DFT results

PBEsol on HSE06 geometries run on 3C-SiC (space group F-43m), Mg on Si's site, 3C polytype, charge -1, spin 1/2, about C3v symmetry, nucleus: C with 4 Si at 1.88 to 1.89 Å, 2.89 Å from the atom with the most spin, mean of 3 alike finished: A_iso(¹³C) = 9.73 MHz, axial component b of the carbon-13 hyperfine tensor (A∥ = a + 2b) = 5.59 MHz, atomic spin population (Voronoi partitioning) = 0.052 electrons
DFT-HSE06 run on C (space group Fd-3m), Al on C's site next to S on C's site, charge 0, spin 1/2, about Cs symmetry, nucleus: C with 3 C at 1.48 to 1.55 Å and 1 S at 1.71 Å, 1.71 Å from the atom with the most spin, mean of 2 alike finished: A_iso(¹³C) = 156 MHz, axial component b of the carbon-13 hyperfine tensor (A∥ = a + 2b) = 19.6 MHz, atomic spin population (Voronoi partitioning) = 0.181 electrons, s contribution to the site's PAW-sphere spin magnetisation = 0.023 electrons, p-orbital spin population in the atom's PAW sphere = 0.100 electrons